Simulation summary

Task: estimate the r²SCAN result for Sc8CAs3Se4 (R-3m).
Answer: minimum scandium–carbon bond distance d_min 2.42 Å, minimum scandium–arsenic bond distance d_min 2.65 Å and minimum scandium–selenium bond distance d_min 2.74 Å

Task: estimate the r²SCAN result for orthorhombic HfZrAuN (Cmcm).
Answer: minimum hafnium–nitrogen bond distance d_min 2.22 Å, minimum zirconium–nitrogen bond distance d_min 2.28 Å and shortest Au–Au bond length 2.77 Å

Q: What does r²SCAN+rVV10 give for monoclinic Tl2PbGeS4 (P2_1/c)?
A: The minimum germanium–sulfur bond distance d_min is 2.18 Å, the minimum lead–sulfur bond distance d_min is 2.82 Å and the minimum thallium–sulfur bond distance d_min is 3.05 Å.

Q: What does r²SCAN give for hexagonal V6Ge2P (P-62m)?
A: The minimum vanadium–phosphorus bond distance d_min is 2.33 Å and the minimum vanadium–germanium bond distance d_min is 2.54 Å.